Computed values

bare (100) face of TiN, reaction Cu(dmap)2 → Cu(dmap)* + dmap* (Cu(dmap)2 = bis(1-dimethylamino-2-propoxo)copper), supercell area 1.78 nm², p_gas = 10 Pa
functional: transition-state theory on rev-vdW-DF2//r²SCAN+rVV10
remark: this method missed its lab check on sticking probabilities; a higher saddle may lie on the way; a lower path may exist; a structure isn't fully relaxed; the adsorbed molecule has a nearly broken bond; the product can fall back, so it assumes a further step that takes 1 s
common logarithm of the net per-site reaction rate in s⁻¹ at 150 °C, competition from other reactions ignored: -2.1
common logarithm of the net per-site reaction rate in s⁻¹ at 250 °C, competition from other reactions ignored: -1.6
common logarithm of the net per-site reaction rate in s⁻¹ at 350 °C, competition from other reactions ignored: -1.3
common logarithm of the net per-site reaction rate in s⁻¹ at 450 °C, competition from other reactions ignored: -1.1

dried amorphous SiO2, with strained, exposed Si and 1.4 free OH per nm², reaction Mo(PhEt)2 → Mo(PhEt)* + PhEt (with further changes of bonds; Mo(PhEt)2 = bis(ethylbenzene)molybdenum), 1.45 nm² cell
functional: r²SCAN+rVV10
remark: not checked against measurements; one patch of a glass that a learned potential made; other bonds change too; the slab has a lower form
E(adsorbed products) − E(separated reactants): -0.75 eV
reaction energy from the separated reactants to the separated products: -0.02 eV
energy of desorption of the volatile product: 0.73 eV

bare a-HfO2, reaction [C2H6N]* + Ru(tmm)(CO)3 → [C2H6N]Ru(tmm)(CO)2* + CO (Ru(tmm)(CO)3 = tricarbonyl(trimethylenemethane)ruthenium) at a full inhibitor layer of (dimethylamino)trimethylsilane (bound by SiMe3(NMe2) → SiC3H9* + C2H6N*; 0.8 per nm²), supercell area 1.19 nm², p_gas = 10 Pa
functional: transition-state theory on rev-vdW-DF2//r²SCAN+rVV10
remark: not checked against measurements; an unconfirmed saddle; one patch of a glass that a learned potential made; with estimated vibrations
common logarithm of the net per-site reaction rate in s⁻¹ at 150 °C, competition from other reactions ignored: -19.2
common logarithm of the net per-site reaction rate in s⁻¹ at 250 °C, competition from other reactions ignored: -15.7
common logarithm of the net per-site reaction rate in s⁻¹ at 350 °C, competition from other reactions ignored: -13.3

Ru(0001), with a quarter layer of O in hcp hollows (2×2), reaction [C6H5N]* + Hf(NMe2)4 → NMe2* + [C6H5N]Hf(NMe2)3 (Hf(NMe2)4 = tetrakis(dimethylamido)hafnium) at a full inhibitor layer of aniline (bound by aniline → C6H6N* + ½ H2; 4.0 per nm²), less one molecule per cell,, 1.76 nm² cell
functional: rev-vdW-DF2//r²SCAN+rVV10
remark: not checked against measurements
E(adsorbed products) − E(separated reactants): 1.27 eV

clean W(110), (cyclopentadienyl)trimethoxohafnium adsorbed on a full inhibitor layer of butanethiol (bound by BuSH → C4H9S* + ½ H2; 6.1 per nm²), 1.48 nm² supercell
functional: rev-vdW-DF2//r²SCAN+rVV10
remark: not checked against measurements
E_ads of the molecule (negative = bound): -0.38 eV

clean Cu(111), tetrakis(dimethylamido)hafnium adsorbed on a full inhibitor layer of 1,3-diisopropylimidazol-2-ylidene (bound by IiPr → IiPr*; 1.3 per nm²), less one molecule per cell,, supercell area 1.48 nm², p_gas = 10 Pa
functional: transition-state theory on optB88-vdW//r²SCAN+rVV10
remark: not checked against measurements; with estimated vibrations
log10 of the equilibrium site occupancy (fraction of sites) by the intact molecule at 250 °C, neglecting reactions: -6.3

NH2/H-terminated Si(100)-(2×1) (one of each per dimer, all NH2 on the same side of the dimer row), HfCl4 adsorbed on a full inhibitor layer of butanethiol (bound by BuSH + NH2* → C4H9S* + NH3; 3.4 per nm²), 1.18 nm² supercell
functional: transition-state theory on ωB97M-V//r²SCAN+rVV10
remark: not checked against measurements; with estimated vibrations
activation energy for molecular desorption from the Arrhenius equation at 250 °C: 0.94 eV
base-10 logarithm of the rate constant for desorption of the intact molecule in s⁻¹ at 150 °C: 5.8
base-10 logarithm of the rate constant for desorption of the intact molecule in s⁻¹ at 250 °C: 8.0
base-10 logarithm of the rate constant for desorption of the intact molecule in s⁻¹ at 350 °C: 9.4